ordered Sr0.5Ca0.5Au (space group Fm-3m) | PBEsol | phonon-limited resistivity at 300 K: 12.7 μΩ cm
ZrAgPdAl (space group I-4m2), in the unit cell of ZrRhPdAl | r2SCAN | phonon-limited resistivity at 300 K: 36.8 μΩ cm
Hf2RuRh (space group Fm-3m), in the unit cell of Ti2RuRh | PBEsol | phonon-limited resistivity at 300 K: 13.7 μΩ cm
Nb3Ru2Mo (space group Amm2) | PBEsol | phonon-limited resistivity at 300 K: 29.6 μΩ cm
YRuGa5 (space group P4/mmm) | PBEsol | phonon-limited resistivity at 300 K: 18.5 μΩ cm
TiTa2W5 (space group I4/mmm) | PBEsol | phonon-limited resistivity at 300 K: 7.5 μΩ cm
PtNi2Al3 (space group P4/mmm) | PBEsol | phonon-limited resistivity at 300 K: 11.5 μΩ cm
Zr3Nb3Ir2 (space group R32) | PBEsol | phonon-limited resistivity at 300 K: 34.0 μΩ cm